| compound | case | method | remark | result |
|---|---|---|---|---|
| an O vacancy near the interface of Hf0.5Zr0.5O2/SiO2 on Si(001) | 3.7 Å into the amorphous Hf0.5Zr0.5O2 from interface 3, the second interface of SiO2 with Hf0.5Zr0.5O2, at a site bonded to 2 Hf + 1 Zr | r²SCAN | one site in one model; a metastable level in HSE06; not converged with the cell's size; the same calculation in HSE06 missed its lab check | thermodynamic transition level ε(+1/0) relative to the Si valence band maximum 0.36 eV |
| H_i near the interfaces of the HfO2/SiO2/Si(110) stack | 0.1 Å into the amorphous SiO2 from interface 3, the second interface of SiO2 with HfO2, bonded to 1 O at charge +1, bonded to 2 Hf at charge -1 | HSE | one site in one model; one charge is only metastable; this method missed its lab check | thermodynamic transition level ε(+1/0) relative to the Si valence band maximum 2.44 eV; E_CBM(Si) − ε(+1/0) -1.32 eV; E_t − E_v (+1/0), a-HfO2 5.03 eV; trap depth below the conduction band of amorphous HfO2, +1/0 transition 0.53 eV; E_t − E_v (+1/0), a-SiO2 5.69 eV; trap depth below the conduction band of amorphous SiO2, +1/0 transition 1.78 eV |
| H interstitial close to the Si(001)/Si3N4 interface | within amorphous Si3N4, 1.3 Å off interface 2, attached to 1 N in charge state q = +1, to 1 Si in charge state q = -1 | HISS | one site in one model; one charge is only metastable; its depth differs with its charge; the same calculation in HSE06 missed its lab check | thermodynamic transition level ε(+1/-1) relative to the Si valence band maximum 1.45 eV |
| a Si vacancy with added H near the interface of SiO2 on Si(001) (model 3) | 3.4 Å into the Si from interface 1 | r²SCAN | one site in one model; includes a wider rearrangement of the stack; the same calculation in HSE06 missed its lab check | thermodynamic transition level ε(0/-1) relative to the Si valence band maximum 0.23 eV |
| H interstitial close to the Si(001)/HfO2 interface | 0.9 Å into the Si from interface 1, the upper (001) face of Si against HfO2, bonded to 1 O at charge +1, bonded to 1 Si at charge -1 | HSE | one site in one model; one charge is only metastable; this method missed its lab check | thermodynamic transition level ε(0/-1) relative to the Si valence band maximum -0.19 eV; E_CBM(Si) − ε(0/-1) 1.32 eV; E_t − E_v (0/-1), a-HfO2 1.99 eV; trap depth below the conduction band of amorphous HfO2, 0/-1 transition 3.57 eV |
| O vacancy close to the Si(001)/Si4O5N2 interface | site in the amorphous Si4O5N2 film, 1.3 Å off interface 2, CN = 2 (Si) | TASK | one site in one model; one charge is only metastable; the same calculation in HSE06 missed its lab check | thermodynamic transition level ε(+2/+1) relative to the Si valence band maximum -0.43 eV; thermodynamic transition level ε(+2/0) relative to the Si valence band maximum -1.22 eV; thermodynamic transition level ε(+1/0) relative to the Si valence band maximum -2.02 eV |